We ran rev-vdW-DF2//r²SCAN+rVV10 on the reaction CCTBA → C12H9Co2O6* + H* (by C-H scission; CCTBA = dicobalt hexacarbonyl tert-butylacetylene) at a full inhibitor layer of butanethiol (bound by BuSH → C4H9S* + ½ H2; 5.7 per nm²) on clean ruthenium (0001) surface (supercell area of 1.57 nm²) (remark: not checked against measurements; a surface atom is drawn up, over an unknown barrier; from a constrained structure, not a true saddle) and found that its transition-state energy (relative to the separated reactants) is 6.07 eV, its activation barrier (from the adsorbed state) is 6.67 eV and its shift of the transition-state energy by the inhibitor (inhibited less uninhibited surface, each at its best site) is 12.18 eV.
We ran optB88-vdW//r²SCAN+rVV10 on the reaction Hf(NMe2)4 → C8H23HfN4* + H* (by C-H scission; Hf(NMe2)4 = tetrakis(dimethylamido)hafnium) at a full inhibitor layer of (dimethylamino)dimethyl(3,3,3-trifluoropropyl)silane (bound by SiMe2(C2H4CF3)(NMe2) → SiC6H13NF3* + CH3*; 1.3 per nm²) on clean tungsten (110) surface (supercell area of 1.48 nm²) (remark: not checked against measurements; an unconfirmed saddle; the inhibitors move aside, over an unknown barrier) and found that its transition-state energy (relative to the separated reactants) is -0.70 eV, its activation barrier (from the adsorbed state) is 0.69 eV and its shift of the transition-state energy by the inhibitor (inhibited less uninhibited surface, each at its best site) is 2.23 eV.